DFT results

## K$_{3}$NaMoWO$_{8}$ in P3m1
HSE results
remark: doubtful: it includes the strain energy of another functional's geometry
mixing enthalpy with respect to P$\bar{3}$m1 K$_{3}$NaMo$_{2}$O$_{8}$ and P$\bar{3}$m1 K$_{3}$NaW$_{2}$O$_{8}$: 0.079 meV per atom